Computed values

Task: estimate the CCSD(T)//ωB97X-D3(BJ) result for the reaction BCl2(NCO)(g) → BCl(NCO)(g) + Cl(g) (remark: not checked against measurements).
Answer: bond dissociation energy at 0 K 5.07 eV

Task: estimate the ωB97M-V//ωB97X-D3(BJ) result for the gas-phase dissociation CH2ClCH2Cl → CH2ClCHCl + H (parent molecule: 1,2-dichloroethane) (remark: not checked against measurements).
Answer: bond dissociation energy at 0 K 4.10 eV

Q: What does ωB97M-V//ωB97X-D3(BJ) give for GeCl3(O2CH)(g) dissociating to GeCl3(g) and O2CH(g) (remark: not checked against measurements)?
A: The bond dissociation energy at 0 K is 3.83 eV.

Task: estimate the r2SCAN-D4//ωB97X-D3(BJ) result for the gas-phase dissociation AlCl2(NEt2) → AlCl(NEt2) + Cl (remark: not checked against measurements).
Answer: bond dissociation energy at 0 K 4.99 eV

Task: estimate the CCSD(T)//ωB97X-D3(BJ) result for OCH2CF3(g) dissociating to CF3(g) and HCHO(g) (parent molecule: 2,2,2-trifluoroethoxyl radical) (remark: not checked against measurements).
Answer: bond dissociation energy at 0 K 0.77 eV

Task: estimate the ωB97M-V//ωB97X-D3(BJ) result for the gas-phase dissociation WMe4 → WMe3 + CH3 (remark: not checked against measurements).
Answer: bond dissociation energy at 0 K 3.00 eV

Q: What does ωB97M-V//ωB97X-D3(BJ) give for the gas-phase dissociation SiMe3(OH) → SiMe2(OH) + CH3 (remark: not checked against measurements)?
A: The bond dissociation energy at 0 K is 4.05 eV.

Task: estimate the CCSD(T)//ωB97X-D3(BJ) result for the reaction SiBrI(g) → SiBr(g) + I(g) (remark: not checked against measurements).
Answer: bond dissociation energy at 0 K 2.82 eV